First-principles data

Al3N2As(100) (space group Imm2), t_film = 8.2 Å | PBE | surface energy 0.88 J/m2